Computed values

compound & space group & method & lowest optical phonon at the zone centre (negative if imaginary) [cm⁻¹] \\
\hline
IrCo4Ni3 & P3m1 & DFT (PBEsol) & 51.49 \\